Task: estimate the DD-r2SCAN result for interstitial Rh in alpha-Al2O3 [R-3c] (net spin 0 μB at charge +3 and 1 μB at charge +2, in a metastable form at charge +2) (remark: from an extrapolated curve; such barriers missed their lab check, and real ones can be far lower).
Answer: classical electron-capture energy barrier from the crossing of the configuration-coordinate curves, initial charge +3 2.40 eV

Q: What does HISS give for substitutional Ga (GaC) in cubic diamond (C) (net spin 2 μB at charge +1 and 1 μB at charge 0) (remark: the carrier changes its orbital on the way; from an extrapolated curve; such barriers missed their lab check, and real ones can be far lower)?
A: The classical thermal barrier for hole capture from the 1D configuration-coordinate model, starting charge state 0 is 0.00 eV.